Task: estimate the DFT (r2SCAN) result for LaI3 (R-3c, #167).
Answer: bulk modulus 12 GPa